{"formula": "Sr2GaNbO6", "sg": "I4/m", "xc": "PET-OMAD-S (machine-learned potential)", "remark": "without LO-TO splitting", "top optical phonon [cm⁻¹]": 809}